DFT results

* solid Zr(C7H7)(C5H4Me) (C7H7 has SMILES C1=CC=C[CH-]C=C1), P21/c molecular crystal with 4 formula units in the primitive unit cell: rev-vdW-DF2 mean Zr-C bond length 2.412 Å, shortest intermolecular C-H contact 2.58 Å, shortest intermolecular H-H contact 2.18 Å, shortest intermolecular C-C contact 3.51 Å